With r2SCAN meta-GGA, we obtain for Ba2ScSnO6 (Fm-3m) a lattice constant a of 8.317 Å, a volumetric mass density of 6.170 g cm⁻³ and an average distance from each atom to its closest neighbor of 2.241 Å.
With r2SCAN+D3(BJ), we obtain for RbLiCl$_{2}$ (P4/nmm) a theoretical minimum direct band gap of 6.078 eV.
With PBE0, we obtain for CdPb$_{3}$Te$_{4}$ (Pmm2) an average volume per atom of 33.8 Å3/atom.
Calculations on GeScSbSe (P3m1) with HSE06+D3(BJ) yield a ΔH$_{f}$ of -0.63 eV/atom.
Calculations on CuPtAl$_{2}$ (Cmmm) (lattice parameters set to IrPtAl$_{2}$ values) with WC yield a near-Fermi-level density of states (DOS, window half-width ≈ 0.2 eV) of 0.274 states/eV per atom and an avg. Fermi velocity v$_{F}$ of 8.192 10⁵ m/s.
With TPSSh, we obtain for MgCdSSe (P3m1) (under 8 GPa pressure) a theoretical minimum direct band gap of 2.494 eV.
With r2SCAN meta-GGA, we obtain for CaZn$_{4}$S$_{5}$ (I$\bar{4}$m2) (remark: without LO-TO splitting) a top zone-centre optical mode of 372 1/cm.
With HSE06 hybrid DFT, we obtain for PtPdCoNi (Imma) a theoretical bandgap energy of 0.00 eV.
With r2SCAN meta-GGA, we obtain for TaMoRu3Pt3 (P-6m2) an ab-plane electron-phonon resistivity at 300 K of 26.33 μΩ cm, a phonon resistivity ρ$_{ph}$ parallel to c at T = 300 K of 17.67 μΩ cm, a λ$_{ep}$ of 0.390 and a 300 K electron mean free path of 7.517 nm.
Calculations on VIr$_{2}$Zn (P4/mmm) with DFT (PBEsol) yield an average volume per atom of 13.5 Å3/atom.
With PET-OMat-S (machine-learned potential), we obtain for Nb$_{2}$W$_{2}$VC$_{5}$ (P3m1) (remark: without LO-TO splitting) a top zone-centre optical mode of 722 1/cm.
Calculations on Pd2GeSi (Fm-3m) with MS2 yield a near-Fermi-level density of states (DOS, window half-width ≈ 0.2 eV) of 0.374 states/eV per atom and an avg. Fermi velocity v$_{F}$ of 8.643 10⁵ m/s.
Calculations on LaAg$_{3}$Al$_{2}$ (P6/mmm) with HSE06 hybrid DFT yield a near-Fermi-level density of states (DOS, window half-width ≈ 0.2 eV) of 0.473 states/eV per atom.
Calculations on Be$_{3}$Cd$_{5}$S$_{8}$ (R3m) with AM05 yield a theoretical minimum direct band gap of 1.605 eV.
Calculations on Hf$_{2}$Cu$_{2}$Si$_{2}$AsP (P4mm) with DFT (PBEsol) yield an electron-phonon resistivity at 300 K of 16.2 μΩ cm.
Calculations on CrNi$_{2}$ (P6$_{3}$/mmc) (lattice parameters set to CrRh$_{2}$ values) with HSE06 hybrid DFT yield a net spin moment of 1.78 Bohr magnetons per atom.